{"formula": "PdPtS4", "sg": "P2_1/c, #14", "case": "I_S (next to 2 Pd and 1 S), 3.12% I", "xc": "r²SCAN+rVV10", "net μ_spin per cell [μ_B]": 1, "maximum local spin moment [μ_B]": 0.413}
{"formula": "MnCo2Sn", "sg": "Fm-3m", "case": "As substituting for Mn, 1 in 8", "xc": "optPBE-vdW", "density of states within about 0.4 eV of the Fermi energy [states/eV per atom]": 0.434, "DOS spin polarization near EF [%]": 34.63, "net μ_spin per cell [μ_B]": 38.11, "maximum local spin moment [μ_B]": 3.240}
{"formula": "tetragonal AlPt3", "sg": "P4/mbm, #127", "case": "Ta_Pt (site 3 of 3), 1 in 24", "xc": "r²SCAN-L", "remark": "doubtful: it includes the strain energy of another functional's geometry", "substitution energy [eV]": -1.09}
{"formula": "Mo2STe3", "sg": "C2/m, #12", "case": "sheet, 1 layer", "xc": "HSE06", "remark": "doubtful: it includes the strain energy of another functional's geometry", "ΔEf [eV atom⁻¹]": -0.46}
{"formula": "Nb4HfC3", "sg": "P6_3/mmc, #194", "xc": "r²SCAN", "ΔEf [eV atom⁻¹]": -0.58}
{"formula": "CsClF2", "sg": "Pnnm, #58", "xc": "LDA", "remark": "doubtful: it includes the strain energy of another functional's geometry", "ΔEf [eV atom⁻¹]": -1.90}
{"formula": "Al5Sb3Se3", "sg": "Pmm2", "case": "Ga substituting for Al (next to 3 Sb and 1 Se), 1 in 20", "xc": "HSE06", "theoretical largest eigenvalue gap in the neighborhood of the Fermi level [eV]": 1.449, "theoretical HOMO-LUMO energy gap ΔEHL [eV]": 1.449}
{"formula": "Pt5S4Se3Te3", "sg": "P3m1", "case": "neutral Se-on-Pt antisite (site 1 of 5), 45-atom cell, from the pure elements", "xc": "SOGGA", "remark": "doubtful: it includes the strain energy of another functional's geometry", "formation energy E_f [eV]": 1.40}
{"formula": "SnPbSe2", "sg": "P4/nmm, #129", "case": "(100) slab, 8.7 Å film", "xc": "HISS", "theoretical smallest direct gap [eV]": 1.383}
{"formula": "SnIn5Se6", "sg": "Cm, #8", "case": "middle pair", "xc": "HSE06", "density of states within about 0.4 eV of the Fermi energy [states/eV per atom]": 0.057}
{"formula": "Rh4MgSr2Ge3", "sg": "P-4m2, #115", "xc": "r²SCAN+SOC", "density of states within about 0.4 eV of the Fermi energy [states/eV per atom]": 0.409}
{"formula": "wolframite-type InVO4", "sg": "P2/c", "xc": "r²SCAN+D3(BJ)-ATM", "theoretical largest eigenvalue gap in the neighborhood of the Fermi level [eV]": 1.990, "theoretical HOMO-LUMO energy gap ΔEHL [eV]": 1.990}